Ca3Cu2 in P4/mbm by rev-vdW-DF2 → average DOS within approximately ±0.4 eV of the Fermi level 0.674 states/eV per atom
A15 Ta3Au, niobium at the tantalum position (Nb_Ta), 1 in 24 by hybrid DFT (HSE06) (remark: doubtful: the average over energy may be far from the value at the Fermi level itself, and can even change the other way) → average DOS within approximately ±0.4 eV of the Fermi level 0.894 states/eV per atom
Au12Ag3Cu in P4/mmm, neutral gold vacancy defect (Vac_Au) (site 3 of 5), 32-atom cell by r2SCAN+SOC → average DOS within approximately ±0.4 eV of the Fermi level 0.295 states/eV per atom
Y2Pd6Sb3 in P31m, Ge substituting for Sb, 1 in 9 by DFT (PBEsol) → average DOS within approximately ±0.4 eV of the Fermi level 0.433 states/eV per atom
ordered TiNbSi1.25Ge0.75 in Pm by MS-B86bl → average DOS within approximately ±0.4 eV of the Fermi level 0.511 states/eV per atom
1T-PdSe2 in P-3m1 by DFT (LDA) → average DOS within approximately ±0.4 eV of the Fermi level 0.405 states/eV per atom
Mg4Sc3Ag in P4/mmm, titanium at the scandium position (Ti_Sc) (14-fold site), 1 in 12 by MS-B86bl (remark: doubtful: the cells may be in different spin or electronic states, so their differences needn't come from the stated change) → average DOS within approximately ±0.4 eV of the Fermi level 0.726 states/eV per atom
Ir2AuZn3 in P4/mmm, magnesium at the zinc position (Mg_Zn) (next to 4 Au, 4 Ir and 6 Zn), 1 in 12 by r2SCAN+SOC → average DOS within approximately ±0.4 eV of the Fermi level 0.342 states/eV per atom